DFT results

Q: What does r²SCAN give for GaMoRu₂ (space group Fm-3m)?
A: The shear modulus is 109 GPa and the elastic modulus (E) is 286 GPa.

Task: estimate the r²SCAN result for Sc₂Se₃ (space group Fddd).
Answer: shear modulus 35 GPa and elastic modulus (E) 87 GPa

Q: What does r²SCAN give for Ni₃Fe₅ (space group Cmmm)?
A: The shear modulus is 77 GPa and the elastic modulus (E) is 202 GPa.

Q: What does r²SCAN give for CaK₂I₄ (space group Pbam)?
A: The shear modulus is 6 GPa and the elastic modulus (E) is 16 GPa.

Task: estimate the r2SCAN+U result for monoclinic CrKF₃.
Answer: shear modulus 20 GPa and elastic modulus (E) 53 GPa

Q: What does r2SCAN+U give for VInO₂ (space group C2/m)?
A: The shear modulus is 65 GPa and the elastic modulus (E) is 169 GPa.

Q: What does r²SCAN give for Cu₄HfSi₂ (space group P4₂/mnm)?
A: The shear modulus is 70 GPa and the elastic modulus (E) is 184 GPa.

Task: estimate the r²SCAN result for Ni₂Fe₅ (space group R-3m).
Answer: shear modulus 60 GPa and elastic modulus (E) 161 GPa

Q: What does r2SCAN+rVV10 give for ZrOTe (space group P4/nmm)?
A: The shear modulus is 38 GPa and the elastic modulus (E) is 92 GPa.

Task: estimate the r2SCAN+rVV10 result for Sr₂AsI (space group R-3m).
Answer: shear modulus 20 GPa and elastic modulus (E) 49 GPa

Task: estimate the r²SCAN result for MnNi6Al (space group P4/mmm).
Answer: shear modulus 98 GPa and elastic modulus (E) 251 GPa

Q: What does r²SCAN give for Al₃Hf₃C₅ (space group P6₃/mmc)?
A: The shear modulus is 174 GPa and the elastic modulus (E) is 411 GPa.

Task: estimate the r²SCAN result for L21 InAu₂Sc.
Answer: shear modulus 25 GPa and elastic modulus (E) 71 GPa

Task: estimate the r2SCAN+rVV10 result for BiAl₂As (space group I-42d).
Answer: shear modulus 34 GPa and elastic modulus (E) 86 GPa

Q: What does r2SCAN+U give for Fe₂GeO₅ (space group P-1)?
A: The shear modulus is 75 GPa and the elastic modulus (E) is 191 GPa.

Task: estimate the r2SCAN+U result for VCa₂O₃ (space group Immm).
Answer: shear modulus 76 GPa and elastic modulus (E) 188 GPa

Task: estimate the r²SCAN result for ordered ZnTe₀.₂Se₀.₈ (space group I-4m2).
Answer: shear modulus 29 GPa and elastic modulus (E) 75 GPa

Q: What does r²SCAN give for PtMg₂ (space group I4/mcm)?
A: The shear modulus is 43 GPa and the elastic modulus (E) is 109 GPa.

Task: estimate the r²SCAN result for Mn₂PbF₆ (space group P-31m).
Answer: shear modulus 21 GPa and elastic modulus (E) 56 GPa

Task: estimate the r²SCAN result for Ti₂NH (space group P3m1).
Answer: shear modulus 117 GPa and elastic modulus (E) 294 GPa

Task: estimate the r²SCAN result for glauberite Na₂CaS₂O₈.
Answer: shear modulus 29 GPa and elastic modulus (E) 72 GPa

Q: What does r²SCAN give for Be2PN3 (space group Cmc21)?
A: The shear modulus is 195 GPa and the elastic modulus (E) is 456 GPa.

Q: What does r²SCAN give for Al2GeTe (space group I-42d)?
A: The shear modulus is 33 GPa and the elastic modulus (E) is 82 GPa.

Task: estimate the r²SCAN result for D019 PtCo₃.
Answer: shear modulus 97 GPa and elastic modulus (E) 255 GPa

Task: estimate the r2SCAN+rVV10 result for Ruddlesden-Popper SnBa₂O₄.
Answer: shear modulus 57 GPa and elastic modulus (E) 147 GPa

Task: estimate the r2SCAN+U+rVV10 result for adamite-type Co₂PO₅H.
Answer: shear modulus 41 GPa and elastic modulus (E) 107 GPa

Q: What does r²SCAN give for MnRh4In3 (space group P4/mmm)?
A: The shear modulus is 79 GPa and the elastic modulus (E) is 206 GPa.

Task: estimate the r²SCAN result for SnZnZr₆ (space group Pm-3).
Answer: shear modulus 55 GPa and elastic modulus (E) 140 GPa

Q: What does r²SCAN give for beta-MoAg₂O₄?
A: The shear modulus is 11 GPa and the elastic modulus (E) is 32 GPa.

Task: estimate the r²SCAN result for LiTlO2 (space group I41/amd).
Answer: shear modulus 39 GPa and elastic modulus (E) 102 GPa

Task: estimate the r2SCAN+rVV10 result for Zr₃Li₅Se₈ (space group R-3m).
Answer: shear modulus 32.5 GPa and elastic modulus (E) 80 GPa

Q: What does r²SCAN give for Fe₃Ti₂Si (space group P6₃/mmc)?
A: The shear modulus is 113 GPa and the elastic modulus (E) is 274 GPa.